Computed values

| formula | space group | theory | largest local magnetic moment (spin contribution) [Bohr magnetons] |
|---|---|---|---|
| hexagonal MgGdIn | P-62m | r2SCAN | 6.840 |